First-principles data

formula & space group & case & functional & remark & result & lab value \\
\hline
SiTe$_{4}$Zn$_{2}$ & I$\bar{4}$ & temperature: 300 & Boltzmann equation in r2SCAN & - & mean κ$_{lat}$ at room temperature obtained by solving the phonon Boltzmann equation with r2SCAN force constants 5.34 W/mK; lowest principal lattice thermal conductivity at room temperature from the phonon Boltzmann equation with r2SCAN force constants 4.17 W/mK; anisotropy factor κ$_{lat}$(max)/κ$_{lat}$(min) at room temperature from the BTE with the r2SCAN meta-GGA 1.42; mean relative phonon linewidth at room temperature (r2SCAN) 0.8 %; ratio of coherence conductivity κ$_{c}$ to total lattice thermal conductivity κ$_{L}$ at room temperature (BTE with the r2SCAN functional) 0.83 % & - \\
La$_{3}$Mg$_{4}$Si$_{4}$ & Immm & - & Meep, on r2SCAN & - & contrast of the reticle's dense line/space pattern 92.6 %; best focus (BF) difference between two pitches on the photomask 12.7 nm & - \\
BaNb2O6 & Pbam & (110) surface & DFT (r2SCAN) & - & surface energy γ 0.9 J/m2 & - \\
Nd$_{2}$O$_{4}$ & C2/m & - & DFT (r2SCAN) & - & crystal density 6.70 g/cm^3; energy above the convex hull of competing phases -59 meV atom⁻¹ & - \\
O$_{2}$Pb$_{3}$Sr$_{9}$ & P$\bar{3}$m1 & - & DFT (r2SCAN) & - & crystal density 5.51 g/cm^3; energy above the convex hull of competing phases 46 meV atom⁻¹; crystal binding energy relative to isolated atoms 3.46 eV per atom & - \\
TmCuMo2O8 & I-4 & - & DFT (r2SCAN) & - & crystal density 6.55 g/cm^3; energy above the convex hull of competing phases 33 meV atom⁻¹ & - \\
La2ReO5 & I4/m & gap: HSE06, wavelength: 589, thickness: 500 & r2SCAN with independent particles and HSE06's gap, at 589 nm & - & refractive index at 589 nm (for photon energies below the direct gap) 2.40; refractive-index anisotropy Δn at 589 nm (when below the direct energy gap) 0.190 & - \\
LuMoO4 & C2/c & - & r2SCAN+rVV10 & - & atomic volume 12 Å^3/atom & - \\
Sm2(CN2)3 & R-3c & - & hybrid DFT (HSE06) & 4f moments left out & net magnetic moment μ 0.0 μ_B/atom & - \\
Cu$_{2}$GaInO$_{4}$ & P$\bar{3}$m1 & - & hybrid DFT (HSE06) & - & net magnetic moment μ 0.0 μ_B/atom & - \\
C$_{3}$Hf$_{2}$Zr & P$\bar{3}$m1 & - & r2SCAN with the coupling to phonons & - & γ (r2SCAN) 2.03 mJ/(mol K²) & - \\
LiPd$_{7}$ & Fm$\bar{3}$m & - & DFT (r2SCAN) & the magnetic order is undecided & maximum on-site magnetic moment 0.25 Bohr magnetons; saturation magnetic polarisation J$_{s}$ 0.16 T; Fermi-level spin polarization magnitude 21 %; ferromagnetic stabilization energy relative to the lowest competing magnetic order 2 meV per magnetic atom & - \\
Au$_{4}$CaGe$_{2}$ & C2/m & - & r2SCAN, from the Fermi surface & - & mean free-carrier plasma frequency ω$_{pl}$ 4.14 eV & - \\
β-Mg3As2 & P-3m1 & - & hybrid DFT (HSE06) & - & calculated bandgap energy 1.5 eV & Mg3As2 (cubic, Ia-3): band gap = 2.6 eV \\
TiTa2Mo & Immm & - & r2SCAN, for the best-conducting or the mean polarisation & above a zero of ε1 at 2.18 eV that is too damped to count & lowest plasmon energy ħω_p (highest-conductivity or averaged polarization) 10.52 eV & - \\
kesterite BeCu$_{2}$S$_{4}$Sn(102) surface & - & - & r2SCAN+rVV10 & may be polar & surface energy γ 0.8 J/m2 & - \\
Ag2ZnSiO4 & Pc & - & hybrid DFT (HSE06) & - & formation energy from the elements -1.5 eV per atom & - \\
Al2SeS2 & I41md & (110) surface & DFT (r2SCAN) & - & surface energy γ 0.5 J/m2 & - \\
Mn$_{2}$RbS$_{4}$ & P2/m & - & DFT (r2SCAN) & - & calculated bandgap energy 0.0 eV & - \\
Hf2Cd & I4/mmm & (103) surface & DFT (r2SCAN) & - & work function φ 4.3 eV & - \\
Cu$_{2}$GaSc$_{3}$(01$\bar{1}$1) surface & P$\bar{3}$m1 & - & DFT (r2SCAN) & - & surface energy γ 1.4 J/m2 & - \\
Zr8O3N2 & C2/m & - & DFT (r2SCAN) & - & formation energy from the elements -1.9 eV per atom & - \\
Ca5Ge3O11 & P-1 & - & r2SCANh & - & optical dielectric constant 3.05; min ω$_{opt}$(Γ) 32 1/cm; max. Gamma-point phonon frequency (incl. LO/TO splitting) 865 1/cm & - \\
chalcopyrite As$_{2}$MgSi & - & - & hybrid DFT (HSE06) & - & formation energy from the elements -0.4 eV per atom & - \\